Task: estimate the r²SCAN+rVV10 result for orthorhombic Rb2S3 (110)/cubic Si (100), fit 2.
Answer: interfacial work of separation 0.793 J/m^2, shortest interfacial contact distance 2.17 Å and interfacial dipole energy -1.79 eV

Q: What does r²SCAN+rVV10 give for CsCl-type HoMg (111)/TiSi2 (001) (Fddd), fit 3?
A: The interfacial work of separation is 2.80 J/m^2, the shortest interfacial contact distance is 2.62 Å and the work function difference (HoMg minus TiSi2) is -0.707 eV.